Calculated properties

Within r2SCAN+rVV10, the reaction OH* + OctSH → C8H17S* + H2O (OctSH = 1-octanethiol) on amorphous HfO$_2$ with 6.7 OH/nm² (cell footprint 2.39 nm²) (remark: not checked against measurements; one patch of a glass that a learned potential made) is found to have an E(adsorbed products) − E(separated reactants) of -1.21 eV, a ΔE$_{rxn}$ (separated reactants → separated products) of -0.26 eV, an annealed-surface reaction energy, separated reactants to separated products of -0.46 eV and an E$_{des}$ of the gaseous product of 0.95 eV.